DFT results

Calculations on Al(CH₃)₂ClF(a) → Al(CH₃)₂F(a) + Cl(a) on the Al-terminated (100) face of RuAl with harmonic transition-state theory on RPBE//rev-vdW-DF2 yield a 200 °C forward rate constant, log10(k/s⁻¹) of 7.2, a 300 °C forward rate constant, log10(k/s⁻¹) of 7.9, a 400 °C forward rate constant, log10(k/s⁻¹) of 8.4 and a log₁₀(k_−1/s⁻¹), reverse step, per site with θ = 1 for each reacting adsorbate, T = 300 °C of 9.8. With harmonic transition-state theory on rev-vdW-DF2, we obtain for the reaction HI* → H* + I* on Sc/Si-terminated ScSi(010) (axes c < a < b) (remark: this method missed its lab check on barriers; the saddle is mainly another motion than the bond's breaking) a 200 °C forward rate constant, log10(k/s⁻¹) of 12.0, a 300 °C forward rate constant, log10(k/s⁻¹) of 12.1, a 400 °C forward rate constant, log10(k/s⁻¹) of 12.2 and a log10 of the reactive sticking probability at 300 °C of 0.0. Calculations on the elementary step cyclo[CCCHCH(O)CHCH]* → cyclo[CCCCHCH(O)CH]* + H* on the Mo(110) surface with harmonic transition-state theory on r2SCAN+rVV10//rev-vdW-DF2 (remark: the same calculation in rev-vdW-DF2 missed its lab check on barriers) yield a 200 °C forward rate constant, log10(k/s⁻¹) of 0.9, a 300 °C forward rate constant, log10(k/s⁻¹) of 3.1, a 400 °C forward rate constant, log10(k/s⁻¹) of 4.6 and a log₁₀(k_−1/s⁻¹), reverse step, per site with θ = 1 for each reacting adsorbate, T = 300 °C of 3.4. With harmonic transition-state theory on r2SCAN+rVV10//rev-vdW-DF2, we obtain for Al(CH₃)₂(a) + RhCl(CO)₂(a) → Al(CH₃)₂Cl(a) + Rh(CO)₂(a) on a Rh(211) surface (remark: the same calculation in rev-vdW-DF2 missed its lab check on barriers; the barrier may be far too high, as the path may not begin at the reactant's lowest pose; only an estimate, as no saddle converged; the slab's lower magnetic state isn't used; further bonds break past the saddle) a log10 of the forward rate coefficient in s⁻¹ per surface site at 200 °C, for unit coverages of the reactants of -3.5, a log10 of the forward rate coefficient in s⁻¹ per surface site at 300 °C, for unit coverages of the reactants of -0.5, a log10 of the forward rate coefficient in s⁻¹ per surface site at 400 °C, for unit coverages of the reactants of 1.6 and a log₁₀(k_−1/s⁻¹), reverse step, per site with θ = 1 for each reacting adsorbate, T = 300 °C of 0.0. Calculations on the reaction Si2H6* → 2 SiH3* on Si-terminated tetragonal MoSi2(112) precovered with 7.3 O per nm² (1.24 nm² cell) with harmonic transition-state theory on r2SCAN+rVV10//rev-vdW-DF2 (remark: the same calculation in rev-vdW-DF2 missed its lab check on clean surfaces' barriers; the surface itself rearranges; the layer rearranges into a lower form than its reference; the layer has a lower arrangement that the search missed; counts from the reactant's rearranged layer; may include a further rebuilding of the surface; DFT didn't follow the whole path) yield a 200 °C forward rate constant, log10(k/s⁻¹) of 6.6, a 300 °C forward rate constant, log10(k/s⁻¹) of 7.6, a 400 °C forward rate constant, log10(k/s⁻¹) of 8.2 and a log₁₀(k_−1/s⁻¹), reverse step, per site with θ = 1 for each reacting adsorbate, T = 300 °C of -7.5. With harmonic transition-state theory on optB88-vdW//rev-vdW-DF2, we obtain for dissociation of adsorbed SiBr₄ into SiBr₃* and Br* on Si-terminated t-WSi₂(112) (tetragonal) (remark: the same calculation in rev-vdW-DF2 missed its lab check on barriers) a 200 °C forward rate constant, log10(k/s⁻¹) of 10.1, a 300 °C forward rate constant, log10(k/s⁻¹) of 10.7, a 400 °C forward rate constant, log10(k/s⁻¹) of 11.1, a log₁₀(k_−1/s⁻¹), reverse step, per site with θ = 1 for each reacting adsorbate, T = 300 °C of -4.5 and a log10 of the reactive sticking probability at 300 °C of -0.7. Calculations on the reaction cyclo[C(CH3)(NCH3)N(CH3)Si]* → SiN(C(CH3)(NCH3))(CH3)* on Ir(111) with harmonic transition-state theory on RPBE//rev-vdW-DF2 yield a 200 °C forward rate constant, log10(k/s⁻¹) of 7.4, a 300 °C forward rate constant, log10(k/s⁻¹) of 8.3, a 400 °C forward rate constant, log10(k/s⁻¹) of 8.9 and a log10 k_r (s⁻¹) for the reverse reaction at 300 °C of 2.6. Calculations on the dissociation of adsorbed SiC(CH₃)(NCH₃)₂ into adsorbed N,N'-dimethylacetamidinate and Si on Ru(101̄1) (Me-amd: N,N'-dimethylacetamidinate) with harmonic transition-state theory on r2SCAN+rVV10//rev-vdW-DF2 (remark: the same calculation in rev-vdW-DF2 missed its lab check on barriers) yield a 200 °C forward rate constant, log10(k/s⁻¹) of 11.4, a 300 °C forward rate constant, log10(k/s⁻¹) of 11.7, a 400 °C forward rate constant, log10(k/s⁻¹) of 11.9 and a log₁₀(k_−1/s⁻¹), reverse step, per site with θ = 1 for each reacting adsorbate, T = 300 °C of -2.0. Calculations on the reaction CHCHCHCHCHCHCHCH* → CHCHCHCHCHCHCCH* + H* on Cu(111) with harmonic transition-state theory on r2SCAN+rVV10//rev-vdW-DF2 (remark: the same calculation in rev-vdW-DF2 missed its lab check on barriers) yield a 200 °C forward rate constant, log10(k/s⁻¹) of -1.7, a 300 °C forward rate constant, log10(k/s⁻¹) of 1.0, a 400 °C forward rate constant, log10(k/s⁻¹) of 2.9 and a log₁₀(k_−1/s⁻¹), reverse step, per site with θ = 1 for each reacting adsorbate, T = 300 °C of 3.5. With harmonic transition-state theory on r2SCAN+rVV10//rev-vdW-DF2, we obtain for the reaction H2O* → OH* + H* on N/Ti-terminated TiN(100) (remark: the same calculation in rev-vdW-DF2 missed its lab check on barriers) a 200 °C forward rate constant, log10(k/s⁻¹) of 9.1, a 300 °C forward rate constant, log10(k/s⁻¹) of 9.6, a 400 °C forward rate constant, log10(k/s⁻¹) of 9.9, a log₁₀(k_−1/s⁻¹), reverse step, per site with θ = 1 for each reacting adsorbate, T = 300 °C of 5.6 and a log10 of the reactive sticking probability at 300 °C of -0.3. Calculations on the reaction CH3CC* → CH2CC* + H* on Al/Ni-terminated NiAl(110) with harmonic transition-state theory on rev-vdW-DF2 (remark: this method missed its lab check on barriers) yield a 200 °C forward rate constant, log10(k/s⁻¹) of -0.5, a 300 °C forward rate constant, log10(k/s⁻¹) of 1.7, a 400 °C forward rate constant, log10(k/s⁻¹) of 3.3 and a log₁₀(k_−1/s⁻¹), reverse step, per site with θ = 1 for each reacting adsorbate, T = 300 °C of 5.9. Calculations on the reaction RuO* → Ru* + O* on Ru/Si-terminated CsCl-type RuSi(110) with harmonic transition-state theory on RPBE//rev-vdW-DF2 yield a 200 °C forward rate constant, log10(k/s⁻¹) of 2.4, a 300 °C forward rate constant, log10(k/s⁻¹) of 4.2, a 400 °C forward rate constant, log10(k/s⁻¹) of 5.4 and a log₁₀(k_−1/s⁻¹), reverse step, per site with θ = 1 for each reacting adsorbate, T = 300 °C of 5.5.